Computed values

According to r²SCAN, an O atom (of a hydroxyl; neighbours Zn at 1.98 Å (which has 4 O), In at 2.15 Å (5 O), In at 2.31 Å (4 O); H at 0.967 Å; 0.97 Å from the defect) at interstitial H (charge -1; as a hydroxyl; nearest metals Zn at 2.5 Å, In at 2.7 Å, In at 2.7 Å, Zn at 3.1 Å and In at 3.3 Å) in low-density amorphous structure of InGaZnO4 at 5.24 grams per cubic centimetre (remark: not checked against measurements; a learned potential made the glass; it may ionize in a larger cell; metals trap two of the electrons, and in HSE06 such forms are almost never as stable as charge +1; includes a lasting rearrangement of the glass; without the cell's charged background, about 0.2 eV higher per unit of positive charge; with the core hole its sign may differ) has an initial-state O 1s core-level shift (CLS) from the mean O binding energy in the defect-free film of 0.60 eV and an initial-state contribution to the O 1s binding energy shift, referenced to the same atom with no defect present of 0.79 eV.